Calculated properties

When a neutral native Si interstitial in ordered Ge0.1Si0.9 in Cm, #8 (supercell of 30 atoms, under silicon-rich conditions) is calculated with DFT (PBE) (remark: doubtful: it includes the strain energy of another functional's geometry), the defect formation enthalpy ΔHf is 4.13 eV. When a (11-20)-oriented SnSi2 surface in P3m1, #156 (d_slab = 6.2 Å, hydrogen termination) is calculated with r2SCAN+rVV10, the CBM depth below vacuum is 3.24 eV. When a neutral Co-on-vanadium antisite in half-Heusler VCoSb (24-atom supercell) is calculated with DFT (PBEsol) (remark: doubtful), the density of states within about 0.4 eV of the Fermi energy is 0.998 states/eV per atom, the spin polarization around the Fermi energy is 62.99 %, the M_tot per cell is 1.994 μ_B and the highest spin moment of any atom is 1.355 μ_B. When SnSi5GeC5 in Pm, #6 is calculated with DFT (PBEsol), the density of states within about 0.4 eV of the Fermi energy is 0.079 states/eV per atom. We ran PBE+D3(BJ) on a two-dimensional structure of ordered FeSe0.25Te0.75 in Amm2, #38 (layer number N = 1) and found that its average nearest-neighbour interatomic distance is 2.471 Å, its out-of-plane distance between the outermost atoms is 3.720 Å, its lattice constant a is 3.543 Å and its lattice parameter b is 7.083 Å. We ran SevenNet-l3i5 (machine-learned potential) on the neutral H interstitial in marcasite-type RuSb2 (supercell of 24 atoms, under ruthenium-rich conditions) and found that its defect formation enthalpy ΔHf is -0.06 eV. We ran DFT (PBE) on a (010)-oriented CoFe surface in Cmmm, #65 (4.0 Å thick layer) and found that its average nearest-neighbour interatomic distance is 2.387 Å, its film thickness t from the outermost nuclear positions is 2.043 Å and its minimum distance between any two atoms is 2.325 Å. When a neutral P-on-Al antisite (next to 2 P and 2 Sb) in GaAl3P2Sb2 in P-4m2 (32-atom cell) is calculated with revTPSS, the calculated HOMO-LUMO energy gap ΔEHL is 0.000 eV. When a (001)-oriented Ta2Mo surface in Fmmm, #69 (6.8 Å thick layer) is calculated with DFT (PBEsol) (remark: doubtful: it includes the strain energy of another functional's geometry), the surface energy is 2.86 J m-2. When a neutral missing Sb atom (site 3 of 3) in BiSbTe2 in P3m1, #156 (36-atom supercell) is calculated with PBE+D3(BJ), the mean outward relaxation of the nearest neighbours around the defect is -0.127 Å and the max. displacement of host atoms is 0.140 Å. We ran DFT (PBE) on ordered ZnS0.5Se0.5 in P-4m2, #115 and found that its calculated width of the largest electronic gap close to EF is 1.479 eV and its calculated HOMO-LUMO energy gap ΔEHL is 1.479 eV. When ordered Mg0.75Zn0.25O in Pm, #6 is calculated with DFT (PBEsol), the lattice constant a is 5.105 Å, the lattice parameter b is 3.283 Å and the c is 5.659 Å.